[DFT-PBE] GeHfN8Si4 in R3m, No. 160 (remark: doubtful: it includes the strain energy of another functional's geometry): energy of mixing ΔE_mix (reference states: GeSi2N4 and HfSi2N4, both in space group R3m) = 32.74 meV/atom